Simulation summary

Compound & Symmetry & Case & Functional & Remark & Result \\
\hline
rhombohedral K$_{2}$ZnGeCl$_{6}$ & R3 & - & PET-OMat-S (machine-learned potential) & - & frequency of the lowest Γ-point optical mode (negative values denote imaginary frequencies) 32.97 cm⁻¹ \\
YCuOSe & P4/nmm & at 5 GPa & HSE06 & - & cell volume per atom 15.6 A^3/atom \\
NbAl2 & Pmmn & - & HSE06 & - & computed bandgap 0.00 eV \\
TaMo3 & Fm-3m & - & r²SCAN & - & density of states within about 0.2 eV of the Fermi energy 0.469 states/eV per atom; average v$_F$ 7.221 10⁵ m/s \\
SnGe3S2Se2 & R3m & - & r²SCAN & doubtful: it relaxed to a cell whose proportions differ from the given one's by over 8% & single-crystal elastic constant C13 24.33 GPa; single-crystal elastic constant C33 19.43 GPa; single-crystal elastic constant C44 26.95 GPa; Poisson's ratio (Voigt–Reuss–Hill average) 0.241; polycrystalline longitudinal sound velocity 3.287 km/s; speed of sound (shear waves, polycrystal) 1.920 km/s \\
YPd2AlGa2 & P-3m1 & - & PBEsol & without LO-TO splitting & highest phonon wavenumber at q = 0 (without LO–TO splitting) 274 cm⁻¹ \\
Al$_2$ZnHf & I4/mmm, no. 139 & on the lattice of TaZnAl2 & HSE06 & - & computed bandgap 0.00 eV \\
KGaH2 & Cmcm & - & PET-OMAD-S (machine-learned potential) & - & G$_{VRH}$ 12.11 GPa; VRH-averaged elastic modulus E 29.99 GPa; Poisson's ratio (Voigt–Reuss–Hill average) 0.238; polycrystalline longitudinal sound velocity 3.677 km/s; speed of sound (shear waves, polycrystal) 2.157 km/s; Debye temperature Θ$_D$ from the average sound velocity 273.3 K \\
Ti2FeIr2PdAl2 & P-4m2 & - & AM05 & - & density of states within about 0.2 eV of the Fermi energy 0.514 states/eV per atom; spin polarisation in the vicinity of the Fermi level 37.27 %; maximum spin magnetic moment on a single atom 0.761 Bohr magnetons \\
ZnMg$_2$N$_2$ & C2/m, no. 12 & - & r²SCAN+rVV10 & - & cell volume per atom 13.1 A^3/atom \\
Cd$_2$OS & P3m1, no. 156 & at 1 GPa & HSE06 & - & computed bandgap 0.54 eV \\
Al$_2$Mg$_2$Te$_4$Se & P-3m1, no. 164 & +1% uniaxial strain along [1-100] & vdW-DF2 & - & energy relative to the unstrained structure 0.451 meV atom⁻¹; uniaxial stress (+ tensile, − compressive) 0.486 GPa \\